Simulation summary

Neutral V<sub>Ti</sub> in TiSnS<sub>4</sub> in P3m1, trigonal (24 atoms per supercell, pure elements as reference) was studied in PBE+D3(BJ), where its E<sub>form</sub> equals 7.49 eV. InAl<sub>2</sub>N<sub>3</sub> (11-20) in P3m1, trigonal (4.9-Å-thick slab) was studied in HSE06@PBE, where its theoretical electronic band gap equals 1.83 eV. Within DFT (r2SCAN), neutral He<sub>i</sub> in ordered In<sub>0.75</sub>Ga<sub>0.25</sub>P in P-43m, cubic (32-atom simulation cell) is found to have a maximum atomic displacement in the host lattice of 0.028 angstrom. Within HSE06@PBE, the (001) facet of stishovite (silica) in P4<sub>2</sub>/mnm, tetragonal (12.1-Å-thick slab) is found to have a conduction band minimum below the vacuum level of 3.77 eV. As measured, SiO2 (amorphous) has an electron affinity of 0.9 eV (300 K, approximate). Within DFT (PBEsol), KTlO in C2/m, monoclinic is found to have a static ε<sub>r</sub> of 10.3. Ti<sub>2</sub>FeCo in P4/mmm, tetragonal was studied in DFT (r2SCAN), where its electronic density of states near the Fermi level (within about 0.4 eV) equals 0.509 states/eV per atom, its electron spin polarization in an energy window around E<sub>F</sub> equals 54.15 % and its largest on-site spin moment equals 1.176 μ_B. The (010) surface of HfSnS4 in Pc (18.9 Å film) was studied in PBE0@PBE, where its E<sub>vac</sub> − E<sub>VBM</sub> equals 6.85 eV. Within DFT (PBEsol), Ni<sub>Mn</sub> in manganese (Mn) in Fm-3m, cubic (site fraction 1/27) (remark: doubtful) is found to have a ΔE<sub>sub</sub> of 0.00 eV.